Calculated properties

We ran the RPA on formation and cohesion (on r²SCAN's orbitals) on Be2Si2AsP3 [C2] and found that its cohesive energy E_coh from ACFDT-RPA is 3.96 eV/atom and its E_f (RPA) is -0.44 eV/atom. We ran the RPA on formation and cohesion (on r²SCAN's orbitals) on ReTc3 [P63/mmc] and found that its cohesive energy E_coh from ACFDT-RPA is 7.18 eV/atom and its E_f (RPA) is -0.011 eV/atom. When H6NaSrY [No. 143] is calculated with the RPA on formation and cohesion (on r²SCAN's orbitals), the cohesive energy E_coh from ACFDT-RPA is 2.90 eV/atom and the E_f (RPA) is -0.59 eV/atom. We ran the RPA on formation and cohesion (on r²SCAN's orbitals) on Au4CdPd4 [No. 139] and found that its cohesive energy E_coh from ACFDT-RPA is 3.36 eV/atom and its E_f (RPA) is -0.20 eV/atom. We ran the RPA on formation and cohesion (on r²SCAN's orbitals) on CCa2I2N2 [No. 12] and found that its cohesive energy E_coh from ACFDT-RPA is 4.47 eV/atom and its E_f (RPA) is -1.31 eV/atom. When (H3O)I [R3m] is calculated with the RPA on formation and cohesion (on r²SCAN's orbitals), the cohesive energy E_coh from ACFDT-RPA is 2.75 eV/atom and the E_f (RPA) is -0.63 eV/atom. When H5Ti4 [No. 111] is calculated with the RPA on formation and cohesion (on r²SCAN's orbitals), the cohesive energy E_coh from ACFDT-RPA is 3.71 eV/atom. We ran the RPA on formation and cohesion (on r²SCAN's orbitals) on PdAu [R-3m] and found that its cohesive energy E_coh from ACFDT-RPA is 3.50 eV/atom and its E_f (RPA) is -0.07 eV/atom. We ran the RPA on formation and cohesion (on r²SCAN's orbitals) on BaP3 [C2/m] and found that its cohesive energy E_coh from ACFDT-RPA is 3.77 eV/atom and its E_f (RPA) is -0.81 eV/atom. When HfNTi3 [No. 31] is calculated with the RPA on formation and cohesion (on r²SCAN's orbitals), the cohesive energy E_coh from ACFDT-RPA is 5.74 eV/atom. When CoAl6 [Cmcm] is calculated with the RPA on formation and cohesion (on r²SCAN's orbitals), the cohesive energy E_coh from ACFDT-RPA is 3.54 eV/atom. We ran the RPA on formation and cohesion (on r²SCAN's orbitals) on CaCo2Ge2 [I4/mmm] and found that its cohesive energy E_coh from ACFDT-RPA is 3.91 eV/atom. When MgN2Zr [No. 141] is calculated with the RPA on formation and cohesion (on r²SCAN's orbitals), the cohesive energy E_coh from ACFDT-RPA is 5.74 eV/atom. We ran the RPA on formation and cohesion (on r²SCAN's orbitals) on ammonia [No. 198] and found that its cohesive energy E_coh from ACFDT-RPA is 3.19 eV/atom and its E_f (RPA) is -0.25 eV/atom. When Cu4HfMg [No. 216] is calculated with the RPA on formation and cohesion (on r²SCAN's orbitals), the cohesive energy E_coh from ACFDT-RPA is 3.57 eV/atom and the E_f (RPA) is -0.12 eV/atom. We ran the RPA on formation and cohesion (on r²SCAN's orbitals) on Au3Bi4O12 [No. 204] and found that its cohesive energy E_coh from ACFDT-RPA is 3.28 eV/atom and its E_f (RPA) is -0.68 eV/atom. We ran the RPA on formation and cohesion (on r²SCAN's orbitals) on zinc blende indium phosphide [No. 216] and found that its cohesive energy E_coh from ACFDT-RPA is 3.22 eV/atom. In the lab, InP (F-43m) shows a cohesive energy of 3.48 eV per atom. When Chevrel phase CaMo6S8 is calculated with the RPA on formation and cohesion (on r²SCAN's orbitals), the cohesive energy E_coh from ACFDT-RPA is 5.07 eV/atom and the E_f (RPA) is -0.974 eV/atom. We ran the RPA on formation and cohesion (on r²SCAN's orbitals) on B2Li2S5 [No. 63] and found that its cohesive energy E_coh from ACFDT-RPA is 3.93 eV/atom and its E_f (RPA) is -0.85 eV/atom. When ruthenium arsenide [No. 62] is calculated with the RPA on formation and cohesion (on r²SCAN's orbitals), the cohesive energy E_coh from ACFDT-RPA is 5.00 eV/atom. We ran the RPA on formation and cohesion (on r²SCAN's orbitals) on pyrochlore Y2Hf2O7 [Fd-3m] and found that its cohesive energy E_coh from ACFDT-RPA is 7.34 eV/atom and its E_f (RPA) is -3.85 eV/atom. We ran the RPA on formation and cohesion (on r²SCAN's orbitals) on pyrite-type MgSe2 [Pa-3] and found that its cohesive energy E_coh from ACFDT-RPA is 3.11 eV/atom and its E_f (RPA) is -1.07 eV/atom. When Mg3S2Se [No. 9] is calculated with the RPA on formation and cohesion (on r²SCAN's orbitals), the cohesive energy E_coh from ACFDT-RPA is 3.63 eV/atom and the E_f (RPA) is -1.64 eV/atom. We ran the RPA on formation and cohesion (on r²SCAN's orbitals) on NaPt4Si3 [P4/mmm] and found that its cohesive energy E_coh from ACFDT-RPA is 5.20 eV/atom and its E_f (RPA) is -0.605 eV/atom. We ran the RPA on formation and cohesion (on r²SCAN's orbitals) on O9Sb2Sr3Zn [No. 164] and found that its cohesive energy E_coh from ACFDT-RPA is 4.58 eV/atom and its E_f (RPA) is -2.36 eV/atom. We ran the RPA on formation and cohesion (on r²SCAN's orbitals) on NiAs-type PtSn [P63/mmc] and found that its cohesive energy E_coh from ACFDT-RPA is 5.08 eV/atom. We ran the RPA on formation and cohesion (on r²SCAN's orbitals) on FeGa3Mn2 [No. 123] and found that its cohesive energy E_coh from ACFDT-RPA is 3.08 eV/atom. We ran the RPA on formation and cohesion (on r²SCAN's orbitals) on scheelite calcium tungstate and found that its cohesive energy E_coh from ACFDT-RPA is 6.09 eV/atom and its E_f (RPA) is -2.79 eV/atom. In experiments on it, the formation enthalpy is -1645.2 kJ/mol (single crystal, 298 K). When BaMg2Sb2 [P-3m1] is calculated with the RPA on formation and cohesion (on r²SCAN's orbitals), the cohesive energy E_coh from ACFDT-RPA is 2.97 eV/atom and the E_f (RPA) is -0.97 eV/atom. When B6CLi [No. 38] is calculated with the RPA on formation and cohesion (on r²SCAN's orbitals), the cohesive energy E_coh from ACFDT-RPA is 5.54 eV/atom and the E_f (RPA) is -0.28 eV/atom. When tetragonal beta-bismuth oxide is calculated with the RPA on formation and cohesion (on r²SCAN's orbitals), the cohesive energy E_coh from ACFDT-RPA is 3.77 eV/atom and the E_f (RPA) is -1.29 eV/atom. Experiment gives Bi2O3 (P21/c) a cohesive energy of 1735.6 kJ/mol (298 K, standard enthalpy of atomisation). Experiment gives Bi2O3 (monoclinic, P21/c) a formation enthalpy of -574 kJ/mol (298 K). When double perovskite barium magnesium tungstate is calculated with the RPA on formation and cohesion (on r²SCAN's orbitals), the cohesive energy E_coh from ACFDT-RPA is 5.81 eV/atom and the E_f (RPA) is -3.00 eV/atom.